Calculated properties

- Ni2La2Te5 in P63/mmc: r2SCAN+rVV10 largest atomic moment 0.07 μB, magnetisation 0.03 T, size of the spin polarisation at Fermi level 53 %, lead of parallel spins over the best other order 5 meV per magnetic atom
- IrNi3O6 in R3: HSE06 hybrid DFT formation energy -1.07 eV per atom
- Ru2MgSe5 in Cmc21: PET-MAD, harmonic, on a structure that the potential relaxed and DFT didn't lowest optical phonon at Γ (negative if imaginary) by a learned potential 21 cm⁻¹, highest phonon at Γ without the LO shift by a learned potential 344 cm⁻¹, lowest phonon among the waves that double the cell (negative if imaginary) by a learned potential -46 cm⁻¹, most imaginary phonon (negative, or 0 if there is none) by a learned potential -46 cm⁻¹, top of the phonon spectrum by a learned potential 344 cm⁻¹
- CsAsTe in I-4, start: HSE06: G0W0 from HSE06 least direct gap by G0W0 from HSE06 2.97 eV, excess of the least direct gap over the band gap by G0W0 from HSE06 0.18 eV
- Ti2ZrC in P3m1: r2SCAN meta-GGA formation energy -0.53 eV per atom
- ScAuO in P-1: r2SCAN meta-GGA formation energy -2.34 eV per atom
- Fe3Sc2Si in P63/mmc: DFT (PBEsol) volume 13.5 Å³ per atom
- FeHgSn2 in P-3m1: r2SCAN meta-GGA net magnetic moment 0.00 μB per atom
- RhFe3NbHf in R3m: r2SCAN meta-GGA density 10.29 g/cm³, energy above competing phases 88 meV/atom, cohesive energy 5.61 eV/atom, states at Fermi level 0.49 per eV per atom
- LiAlC2N4 in Pbcn: r2SCAN meta-GGA formation energy -0.65 eV per atom
- lanthanum oxide(0001) slab in R-3c: r2SCAN meta-GGA surface energy 1.04 J/m²
- In3AgCu2 in P-3m1: a learned potential, on a structure that the potential relaxed and DFT didn't volume by a learned potential, on a structure that it relaxed and DFT didn't 18.07 Å³ per atom, formation energy by a learned potential, on a structure that it relaxed and DFT didn't 0.078 eV per atom, energy above rivals by a learned potential, on a structure that it relaxed and DFT didn't 140 meV per atom
- Tc4MnCu2NaO12 in Immm: r2SCAN+U+rVV10 formation energy -1.65 eV per atom
- In2ZnSiN4 in Pna21: r2SCAN meta-GGA formation energy -0.48 eV per atom
- CuCoO2 in R-3m: r2SCAN+U shear modulus 74 GPa, Young's modulus 198 GPa
- L21 AlTiMn2: r2SCAN meta-GGA density 5.43 g/cm³, energy above competing phases -10 meV/atom, cohesive energy 3.98 eV/atom, states at Fermi level 0.82 per eV per atom
- manganese ferrite in P3m1: r2SCAN+U+rVV10 net magnetic moment 0.00 μB per atom [measured: MnFe2O4 (spinel, Fd-3m): saturation moment per atom 0.693 μB]
- ScSiTe3 in R-3: diffusion Monte Carlo on cohesion (with LDA's fixed nodes) cohesive energy by diffusion Monte Carlo 3.96 eV per atom
- MnCr2Ge in Pmmn: r2SCAN meta-GGA formation energy -0.05 eV per atom
- Fe2TaAs3 in Pmn21: r2SCAN+rVV10 volume 15.2 Å³ per atom
- Cr3Ir4MoO20 in P1, double counting: following, bands: pbesol, kelvin: 600: PBEsol+DMFT at 600 K, paramagnetic paramagnet's gap by DMFT 0.0 eV, lasting local moment by DMFT 1.90 μB, instantaneous local moment by DMFT 2.45 μB
- TiTa3Mn8 in P3m1: r2SCAN meta-GGA (remark: the magnetic order is undecided) largest atomic moment 2.78 μB, magnetisation 0.35 T, size of the spin polarisation at Fermi level 14 %
- Ni2V in Cmcm: r2SCAN meta-GGA density 8.40 g/cm³, cohesive energy 4.87 eV/atom, states at Fermi level 0.701 per eV per atom
- OsRhYS5 in P63mc: r2SCAN+rVV10 computed band gap 0.00 eV